P4<sub>2</sub>/mnm magnesium fluoride (110) on 4H silicon carbide (10-10)
functional: r²SCAN+rVV10 with HSE06 band edges
valence offset (film less substrate): -5.57 eV
conduction offset (film less substrate): 0.917 eV

P-4m2 InGaAs<sub>2</sub>(100) [zincblende (110)] on F-43m lithium zinc nitride (110)
functional: r²SCAN+rVV10 with HSE06 band edges
valence offset (film less substrate): 0.596 eV
conduction offset (film less substrate): -0.744 eV

Fm-3m calcium fluoride (110) on R-3c lanthanum aluminate (11-20), coincidence cell 2
functional: r²SCAN+rVV10 with HSE06 band edges
valence offset (film less substrate): -2.79 eV
conduction offset (film less substrate): 1.46 eV

Fm-3m calcium fluoride (110) on F-43m SiGe(110), coincidence cell 2
functional: r²SCAN+rVV10 with HSE06 band edges
valence offset (film less substrate): -5.78 eV
conduction offset (film less substrate): 2.71 eV

P4<sub>2</sub>/nmc zirconia(001) on C2/c strontium metasilicate (11-1)
functional: r²SCAN+rVV10 with HSE06 band edges
valence offset (film less substrate): 0.130 eV
conduction offset (film less substrate): -0.635 eV

P-3m1 lanthanum oxysulfide (0001) on P6<sub>3</sub>/mmc scandium oxysulfide (0001), coincidence cell 2
functional: r²SCAN+rVV10 with HSE06 band edges
valence offset (film less substrate): -0.670 eV
conduction offset (film less substrate): 0.169 eV

Fm-3m calcium oxide (100) on Cmc2<sub>1</sub> barium magnesium fluoride (010)
functional: r²SCAN+rVV10 with HSE06 band edges
valence offset (film less substrate): 4.47 eV
conduction offset (film less substrate): 0.321 eV

F-43m indium phosphide (110) on Fm-3m lead sulfide (110), coincidence cell 3
functional: r²SCAN+rVV10 with HSE06 band edges
valence offset (film less substrate): -0.245 eV
conduction offset (film less substrate): 0.693 eV